Relaxed structures from a DFT study of the gas-phase oxidative addition Ru(CH3)Cp(CO) + H2O → RuH(CH3)Cp(OH)(CO)

They can include metastable forms and fragments. Learned potentials proposed many of the starting structures.

A free molecule (7 C, 10 H, 2 O and 1 Ru atoms, singlet), relaxed in ωB97X-D3(BJ):
20
pbc="F F F"
Ru 0.288 -0.307 -0.315
C -0.944 -1.758 0.658
H -0.674 -2.765 0.323
H -0.682 -1.671 1.719
H -2.017 -1.574 0.495
C -1.179 1.325 -0.225
H -2.206 1.211 -0.572
C -0.717 1.145 1.121
H -1.322 0.82 1.966
C 0.669 1.433 1.157
H 1.32 1.308 2.02
C 1.089 1.783 -0.156
H 2.101 2.059 -0.45
C -0.06 1.729 -1.017
H -0.079 1.981 -2.076
C -0.33 -1.308 -1.727
O -0.73 -1.912 -2.616
H 1.495 -0.491 -1.309
O 1.566 -1.489 0.73
H 2.412 -1.519 0.274

The reactants' complex (7 C, 10 H, 2 O and 1 Ru atoms, singlet), relaxed in ωB97X-D3(BJ):
20
pbc="F F F"
Ru -0.021 -0.325 -0.163
C 2.06 -0.031 -0.304
H 2.64 -0.98 -0.316
H 2.371 0.504 -1.216
H 2.42 0.555 0.56
C -2.144 0.441 -0.19
H -2.98 -0.067 -0.671
C -1.226 1.356 -0.825
H -1.273 1.7 -1.858
C -0.31 1.819 0.169
H 0.498 2.53 0.002
C -0.605 1.155 1.394
H -0.093 1.293 2.345
C -1.739 0.297 1.154
H -2.205 -0.357 1.892
C 0.044 -1.215 -1.78
O 0.046 -1.707 -2.825
O 0.631 -2.048 1.058
H 1.588 -2.05 0.896
H 0.299 -2.87 0.676

A free molecule (7 C, 10 H, 2 O and 1 Ru atoms, singlet), relaxed in ωB97X-D3(BJ):
20
pbc="F F F"
Ru 0.297 -0.27 -0.225
C -1.109 -1.843 -0.095
H -0.71 -2.789 -0.488
H -1.334 -1.976 0.977
H -2.057 -1.629 -0.61
C 1.123 1.786 0.294
H 2.186 2.011 0.356
C 0.311 1.818 -0.886
H 0.635 2.113 -1.883
C -1.025 1.448 -0.512
H -1.888 1.406 -1.175
C -1.033 1.184 0.894
H -1.891 0.87 1.486
C 0.288 1.393 1.373
H 0.631 1.18 2.384
C 1.657 -1.086 -1.217
O 2.485 -1.59 -1.818
H -0.345 -0.612 -1.604
O 1.19 -1.361 1.23
H 0.587 -2.052 1.52
